[r2SCAN+rVV10] Ru (0001)–orthorhombic perovskite-structured LaScO3 (001) interface: equilibrium interfacial distance d0 = 1.72 angstrom
[r2SCAN+rVV10] Pt (001)–rock salt-structured MgO (001) interface: equilibrium interfacial distance d0 = 2.43 angstrom
[r2SCAN+rVV10] Pd (001)–X1 oxyorthosilicate-structured La2SiO5 (100) interface: equilibrium interfacial distance d0 = 2.13 angstrom
[r2SCAN+rVV10] Pd (111)–A-type sesquioxide-structured La2O3 (0001) interface: equilibrium interfacial distance d0 = 2.23 angstrom
[r2SCAN+rVV10] Ir (111)–rutile-structured SnO2 (110) interface: equilibrium interfacial distance d0 = 1.86 angstrom
[r2SCAN+rVV10] Ru (0001)–spinel-structured MgGa2O4 (001) interface: equilibrium interfacial distance d0 = 2.21 angstrom
[r2SCAN+rVV10] Cu (111)–In2O3 (01−12) (corundum type) interface: equilibrium interfacial distance d0 = 1.83 angstrom
[r2SCAN+rVV10] Mo(110) on LiTaO3(10−10) (lithium niobate structure): equilibrium interfacial distance d0 = 1.55 angstrom